Cs4H2BrCl [P2/m, no. 10] / r2SCAN+rVV10 / calculated minimum direct energy gap: 3.40 eV
(NO)(IF5)(NO3) [P-1, no. 2] / r2SCAN+rVV10 / calculated minimum direct energy gap: 2.03 eV / calculated Eg^SOC: 1.99 eV
Ba3Cu2O6 [I4/mmm, no. 139] / DFT-HSE06 / calculated minimum direct energy gap: 1.17 eV
NiPdF6 [R-3, no. 148] / DFT-HSE06 / calculated minimum direct energy gap: 3.44 eV
KLi6IrO6 [R-3m, no. 166] / DFT-HSE06 / calculated minimum direct energy gap: 1.71 eV
ZnPtF6 [R-3] / DFT-HSE06 / calculated minimum direct energy gap: 4.37 eV / calculated Eg^SOC: 4.28 eV / calculated direct gap Eg,dir with spin-orbit coupling included: 4.28 eV
BaGa2B2O7 [Cmcm, no. 63] / DFT-HSE06 / calculated minimum direct energy gap: 6.06 eV / calculated Eg^SOC: 6.03 eV
C16H10N2O3 [P-1, no. 2] / DFT-HSE06 / calculated minimum direct energy gap: 4.01 eV / calculated Eg^SOC: 4.02 eV
FrPdH [Cmcm, no. 63] / DFT-HSE06 / calculated minimum direct energy gap: 1.96 eV / calculated Eg^SOC: 1.79 eV / calculated direct gap Eg,dir with spin-orbit coupling included: 1.87 eV
TlNpVBr6 [P-31c, no. 163] / DFT-HSE06 / calculated minimum direct energy gap: 3.68 eV
3R-LiTiS2 / DFT-HSE06 / calculated minimum direct energy gap: 1.81 eV
InMo4Se8 [F-43m, no. 216] / DFT-HSE06 / calculated minimum direct energy gap: 0.96 eV
cubic Rb2TiF6 / DFT-HSE06 / calculated minimum direct energy gap: 7.33 eV / calculated Eg^SOC: 7.31 eV
RhAsCl2 [P3m1, no. 156] / DFT-HSE06 / calculated minimum direct energy gap: 2.87 eV / calculated Eg^SOC: 2.39 eV
TlMnICl2 [P21/m, no. 11] / r2SCAN+U+rVV10 / calculated minimum direct energy gap: 3.73 eV / calculated Eg^SOC: 3.25 eV
Mg2(PO4)(OH)·3H2O [P21/c] / DFT-HSE06 / calculated minimum direct energy gap: 7.04 eV / calculated Eg^SOC: 7.04 eV
Cs2InSb [Amm2, no. 38] / r2SCAN+rVV10 / calculated minimum direct energy gap: 0.36 eV / calculated Eg^SOC: 0.27 eV
C7H7N3O2S [P-1, no. 2] / DFT-HSE06 / calculated minimum direct energy gap: 2.63 eV / calculated Eg^SOC: 2.60 eV
NaLi3NiTeO6 [C2, no. 5] / r2SCAN+U / calculated minimum direct energy gap: 3.37 eV / calculated Eg^SOC: 3.27 eV
SrSn4Se5 [Immm] / DFT-HSE06 / calculated minimum direct energy gap: 0.52 eV / calculated Eg^SOC: 0.38 eV / calculated direct gap Eg,dir with spin-orbit coupling included: 0.40 eV
LaZnInTe3 [Cmcm, no. 63] / DFT-HSE06 / calculated minimum direct energy gap: 1.53 eV / calculated Eg^SOC: 1.37 eV / calculated direct gap Eg,dir with spin-orbit coupling included: 1.46 eV
AsS2 [C2, no. 5] / GW (G0W0@r2SCAN) / calculated minimum direct energy gap: 3.05 eV / Z_VBM: 0.75 / quasiparticle renormalization factor Z at the CBM: 0.78 / calculated Eg^SOC: 2.70 eV / calculated direct gap Eg,dir with spin-orbit coupling included: 3.03 eV
Al2Te5 [Cmc21, no. 36] / DFT-HSE06 / calculated minimum direct energy gap: 1.73 eV / calculated Eg^SOC: 1.35 eV / calculated direct gap Eg,dir with spin-orbit coupling included: 1.46 eV
InZr2(PO4)3 [R-3c, no. 167] / DFT-HSE06 / calculated minimum direct energy gap: 5.15 eV / calculated Eg^SOC: 5.15 eV
Rb2CdSnO4 [I-4, no. 82] / DFT-r2SCAN / calculated minimum direct energy gap: 2.23 eV / calculated Eg^SOC: 2.23 eV
CeYO2I2 [P4mm, no. 99] / DFT-HSE06 / calculated minimum direct energy gap: 3.53 eV
LuAl3(BO3)4 [R32, no. 155] / DFT-HSE06 / calculated minimum direct energy gap: 7.78 eV / calculated Eg^SOC: 7.70 eV
Tl2PbHfSe4 [C2/c, no. 15] / DFT-HSE06 / calculated minimum direct energy gap: 2.03 eV / calculated Eg^SOC: 0.74 eV / calculated direct gap Eg,dir with spin-orbit coupling included: 1.81 eV
C6H4O2NCl [P-1, no. 2] / r2SCAN+rVV10 / calculated minimum direct energy gap: 3.71 eV
ordered Mg0.5Hg0.5O [R-3m, no. 166] / GW (G0W0@r2SCAN) / calculated minimum direct energy gap: 4.08 eV / Z_VBM: 0.74 / quasiparticle renormalization factor Z at the CBM: 0.82 / calculated Eg^SOC: 3.45 eV / calculated direct gap Eg,dir with spin-orbit coupling included: 4.00 eV
CsScSnF6 [P3, no. 143] / DFT-HSE06 / calculated minimum direct energy gap: 6.09 eV / calculated Eg^SOC: 5.94 eV / calculated direct gap Eg,dir with spin-orbit coupling included: 6.05 eV
monoclinic TmO(OH) / DFT-HSE06 (remark: 4f levels left out) / calculated minimum direct energy gap: 5.82 eV